DFT results

| Crystal | Space group | Method | Remark | Energy of mixing from BaAg2 and BaCu2 in the P6/mmm structure [meV/atom] |
|---|---|---|---|---|
| BaCuAg | Amm2, #38 | r2SCAN+rVV10+SOC | doubtful: it includes the strain energy of another functional's geometry | 16.58 |